With hybrid DFT (HSE06), we obtain for hexagonal Nb2V3Al in P63/mmc, #194 a density of electronic states g(E) within roughly 0.4 eV on either side of the Fermi level of 0.805 states/eV per atom.

Calculations on a neutral B interstitial in SrRhSn in P4/nmm (24-atom cell, from the pure elements) with LAK (remark: doubtful: it includes the strain energy of another functional's geometry) yield an E_f of 1.20 eV.

Calculations on Na substituting for Cu (Na_Cu) in güggenite (MgCu2O3) (12.5% Na) with DFT (r2SCAN) yield an a-axis length of 4.032 Å, a lattice parameter b of 9.377 Å, a lattice parameter c of 3.174 Å, an average distance from the impurity site to the 4 nearest atoms of 2.190 Å and a volume change per atom of 0.361 %.

Calculations on orthorhombic Cd2SnO4 in Pbam, #55 with DD-r2SCANH yield a calculated max. energy gap near E_F of 2.808 eV and a calculated gap between the highest occupied and lowest unoccupied levels of 2.808 eV.

Calculations on monoclinic NaTl3Cu4Te2O12 in C2/m, #12 with DFT (r2SCAN) (remark: not the ground state) yield a maximum site-projected spin moment of 0.659 μ_B.

With DFT (r2SCAN), we obtain for zinc-blende MnSe in F-43m a magnetic moment of 2.50 Bohr magnetons per atom.

Calculations on monoclinic Rb4AuBr2Cl in P2/m, #10 with DFT-PBEsol yield a B_0 of 14 GPa.

Calculations on the (11-20) surface of CsO3Br in R3m (6.4 Å film) with r2SCAN+D4 yield a calculated bandgap of 4.91 eV.

With DFT (LDA), we obtain for O substituting for N (O_N) in tetragonal U2N2Te in I4/mmm, #139 (1 in 10) (remark: doubtful: it includes the strain energy of another functional's geometry) an energy of substitution of -2.28 eV.

Calculations on tetragonal Ba4Na4SeS3F4 in I4mm, #107 with PET-MAD-S 1.6 (machine-learned potential) yield a B_0 of 42 GPa.

Calculations on monoclinic Hg2Zn2SeTe3 in Pm, #6 with DFT (r2SCAN) yield an a-axis length of 7.635 Å, a lattice parameter b of 4.405 Å and a lattice parameter c of 14.66 Å.

With WC, we obtain for rhombohedral Cs3BiTe3 in R3m, #160 a calculated bandgap of 0.97 eV.